Within r²SCAN, CaCu5-type YFe5 is found to have a spin polarisation of the current of 56 %, a lowest plasma frequency of any direction of 4.21 eV, a highest plasma frequency of any direction of 4.28 eV, a resistivity times mean free path of 13.3 10⁻¹⁶ Ω m², a resistivity times mean free path, along the best axis of 12.0 10⁻¹⁶ Ω m² and a resistivity times mean free path, along the worst axis of 14.1 10⁻¹⁶ Ω m².
Within r2SCAN+rVV10, LiSb2O3I (P321) is found to have a magnetic moment of 0.0 μB/atom.
Within r²SCAN, Re2BeAlSi2 (P4mm) (remark: the magnetic order is undecided) is found to have a lead of parallel spins over the best other order of 1 meV per magnetic atom.
Within r2SCAN+rVV10, SrS5O16 (P1) (remark: without LO-TO splitting) is found to have a highest zone-center phonon of 1503 cm-1.